Simulation summary

compound; symmetry; case; method; remark; result
CoNi6Sb; P4/mmm; +0.5% biaxial strain in the (110) plane; GGA-PBEsol; -; "N(E) within ~0.2 eV of E_F 1.284 states/eV per atom; spin polarization ratio near the Fermi energy -71.31 %; largest atomic spin magnetic moment 1.835 μ_B; elastic strain energy 0.560 meV atom⁻¹; mean in-plane stress σ_∥ (positive = tensile) 1.692 GPa"
yttrium diselenide; P4/nmm; -; GGA-PBEsol; -; N(E) within ~0.2 eV of E_F 0.160 states/eV per atom
Ir₂Cu₃Al₃; P3m1; +0.5% (0001) biaxial strain; GGA-PBEsol; -; "N(E) within ~0.2 eV of E_F 0.330 states/eV per atom; elastic strain energy 0.429 meV atom⁻¹"
Ti₃In; I4/mmm; -; WC; -; "N(E) within ~0.2 eV of E_F 0.980 states/eV per atom; average Fermi velocity 2.397 10⁵ m/s"
silver(II) fluoride; Cmce; -; rMGGAC; doubtful: a missing or small moment may come from starting with too little spin, or none; N(E) within ~0.2 eV of E_F 0.553 states/eV per atom
molybdenum iron boride; P4/mbm; -; r²SCAN+SOC; -; "N(E) within ~0.2 eV of E_F 0.475 states/eV per atom; largest atomic spin magnetic moment 2.228 μ_B; maximum on-site orbital magnetic moment (absolute value) 0.053 μ_B"
NbMoTe4; R3m; at 1.5 GPa; r²SCAN+rVV10; -; N(E) within ~0.2 eV of E_F 0.474 states/eV per atom
La3Cu2Sn4; C2/m; +2% biaxial strain in the (100) plane; HISS; -; "N(E) within ~0.2 eV of E_F 0.298 states/eV per atom; elastic strain energy 10.35 meV atom⁻¹; mean in-plane stress σ_∥ (positive = tensile) 2.993 GPa"
Ir₃Au; P4/mmm; -; SCAN; -; "N(E) within ~0.2 eV of E_F 0.745 states/eV per atom; average Fermi velocity 5.596 10⁵ m/s"
Nb₂SnSe₆; C2/m; -; r²SCAN+rVV10; -; N(E) within ~0.2 eV of E_F 0.476 states/eV per atom
Nb2ZrSeTe5; P3m1; -; MGGAC; -; N(E) within ~0.2 eV of E_F 0.611 states/eV per atom
HfZnBi; I4/mmm; -; OFR2; -; N(E) within ~0.2 eV of E_F 0.460 states/eV per atom